First-principles data

According to DFT (PBEsol), CdMg₂Se₄Sn (P4/mmm) has a DOS within ~0.4 eV of EF of 0.089 states/eV per atom.